the reaction Mo(CH2CHCH2)4* → Mo(CH2CHCH2)3(CH2CHCH)* + H* on Mo(110) precovered with 2.9 CH2CHCH2 per nm², 1.75 nm² cell by RPBE//rev-vdW-DF2 (remark: the layer rearranges into a higher form than its reference, and a lower one may exist; the search may have missed a lower arrangement of the layer; a lower path may have been missed; any barrier to entering the layer is left out) -> transition-state energy relative to the gas-phase reactant 1.99 eV
surface reaction CH3CH(CH3)OH_ads → CH3C(CH3)OH_ads + H_ads on Ru(0001) with 2.9 × 10¹⁴ cm⁻² of preadsorbed PF3, A = 1.02 nm² by r2SCAN+rVV10//rev-vdW-DF2 (remark: the same calculation in rev-vdW-DF2 missed its lab check on clean surfaces' barriers; any barrier to entering the layer is left out) -> transition-state energy relative to the gas-phase reactant -0.45 eV